With LAK on r2SCAN geometries, we obtain for a Zn atom (bonded to 3 O; 3.51 Å from the defect) at an O vacancy (charge 0; the missing O was bonded to 2 Ga and 1 Zn; nearest metals Ga at 1.6 Å, Ga at 1.7 Å, Zn at 2.6 Å, Ga at 3.3 Å and Zn at 3.5 Å) in amorphous InGaZnO4 of low density (5.24 g/cm³) (remark: such values missed their lab check; a learned potential made the glass) a C_Q(⁶⁷Zn) of 54.2 MHz.